At the r2SCAN+rVV10 level, Cs₂P₃ (Fmmm, orthorhombic) shows a theoretical Kane energy E_P of the lowest direct interband transition of 0.03 eV.

At the r2SCAN level, ThCoP (I4₁md, tetragonal) shows an average volume per atom of 18.0 Å³ per atom.

According to a calculation of effective masses (r2SCAN on HSE06's structure, without spin-orbit coupling), InGaO₃ (R3̄, rhombohedral) has a magnitude of the exchange splitting of the valence band edge of 0.00 eV.

At the r2SCAN+rVV10 level, Li₂HgBi (Fm3̄m, cubic) shows a density of 8.75 g/cm3, an energy above the convex hull of competing phases of 7 meV/atom, a cohesive energy (E_coh) of 2.05 eV atom⁻¹ and a density of states at the Fermi level of 0.23 per eV per atom.

At the r2SCAN level, LiRh₂Ga (Fm3̄m, cubic) shows a ΔE_f of -0.55 eV atom⁻¹.

According to r2SCAN, InGa₃Se₆ (P3₁, trigonal) has a density of 5.00 g/cm3, an energy above the convex hull of competing phases of 12 meV/atom and a cohesive energy (E_coh) of 3.30 eV atom⁻¹.

According to r2SCAN+rVV10 with independent particles and HSE06's gap, In2Sn17 (P1) has a high-frequency dielectric constant ε_∞ in the independent-particle approximation of 19.31, a spread of the absorption onset energy E_onset between polarisations of 0.05 eV, a theoretical maximum solar cell efficiency for a film 30 nm thick of 20.4 % and an optical absorption coefficient α at 589 nm of 56.28 per μm.

According to r2SCAN, ScN₆ (P6₃/m, hexagonal) has a theoretical energy band gap of 0.00 eV.

According to a switching path (energies and Berry phases in PBEsol), Pb2DyTaO6 (R3) has an ideal switching field of 4.1 MV/cm.

According to r2SCAN, SrCdGe₂O₆ (R3, rhombohedral) has an effective mass of electrons of 0.29 m₀.

According to r2SCAN, K₂SiOTe₂ (P2₁, monoclinic) has an average volume per atom of 32.0 Å³ per atom.

According to r2SCAN, of the electrons alone, at long wavelengths, WTeSe (Pnma, orthorhombic) has a n of 3.468 and a birefringence δ of 1.517.

According to HSE06, Cs₂(N₃)Cl (I4/mmm, tetragonal) has a theoretical E_g^dir of 5.37 eV.

At the r2SCAN level, Sc2O2S (P63/mmc) shows a density of 3.78 g/cm3, an energy above the convex hull of competing phases of -34 meV/atom and a cohesive energy (E_coh) of 6.68 eV atom⁻¹.

At the r2SCAN with independent particles and r2SCAN's gap, where absorption reaches 1 per μm level, BaGaSnH (P3m1, trigonal) shows an E(α = 1 μm⁻¹) of 0.62 eV.

At the r2SCAN+rVV10 level, NiAlSi₂ (R3̄m, rhombohedral) shows a plasma frequency anisotropy (ω_p,max − ω_p,min) of 4.91 eV.

When HfP (hexagonal, P63/mmc) is measured, the density is 9.78 g/cm³ (theoretical (X-ray) density). According to r2SCAN, HfP (P6̄m2, hexagonal) has a density of 9.48 g/cm3, an energy above the convex hull of competing phases of 196 meV/atom, a cohesive energy (E_coh) of 6.12 eV atom⁻¹ and a density of states at the Fermi level of 0.28 per eV per atom.

According to HSE06+D3, Na₃(NH₂)₂Br (P1̄, triclinic) has a theoretical E_g^dir of 3.74 eV, a density of 2.33 g/cm3 and an energy above the convex hull of competing phases of 21 meV/atom.

At the r2SCAN+rVV10 level, NiPd₂Te₆ (P3̄1m, trigonal) shows a current spin polarization P (majority minus minority) of 0.0 %, a Fermi velocity (RMS average) of 5.89 10⁵ m/s, a minimum plasma frequency over all directions of 4.16 eV, a ρλ product of 17.7 10⁻¹⁶ Ω m², a (ρλ)_min (best transport axis) of 17.6 10⁻¹⁶ Ω m² and a highest ρλ among the transport axes of 17.8 10⁻¹⁶ Ω m².

According to r2SCAN, RbTaO₂(OH)₂ (Ama2, orthorhombic) has a density of 6.12 g/cm3, an energy above the convex hull of competing phases of 4 meV/atom and a cohesive energy (E_coh) of 5.27 eV atom⁻¹.

According to r2SCAN, Na₂MgSiS₄ (I4̄2m, tetragonal) (remark: without LO-TO splitting) has a highest phonon wavenumber at q = 0 (without LO–TO splitting) of 519 1/cm.

At the r2SCAN+rVV10 level, AcThBiSb (R3m) shows a net spin moment of 0.00 μ_B/atom.

According to r2SCAN, Cu₂GaAlTe₄ (I4̄2m, tetragonal) has a density of 5.57 g/cm3, an energy above the convex hull of competing phases of 9 meV/atom and a cohesive energy (E_coh) of 3.29 eV atom⁻¹.

At the r2SCAN+rVV10 level, Zn5Sb2Br4 (C2) shows an average volume per atom of 28.3 Å³ per atom.